[HSE06] tetragonal Ag4SiO4 (100) in P42/n, Ag (out of AgO) termination above O (out of AgO), Ag, O, Si, O, Ag, AgO, AgO and Ag, from the bulk band edges: ionization potential = 5.9 eV
[r2SCAN+rVV10] triclinic C24H24Cl6Cu2N4O8 (001) in P-1, H (out of CuO2H3) termination above C, N, H (out of CH), CCl, a half layer of H and N, from the bulk band edges: ionization potential = 5.2 eV
[r2SCAN+rVV10] monoclinic Sb2S3 (011) in P21/m, S termination above S and S, from the bulk band edges: ionization potential = 5.7 eV
[HSE06] Ga3Al2P3S3 in Pmm2, (010) surface, ending in S over Al, from the bulk band edges: ionization potential = 7.1 eV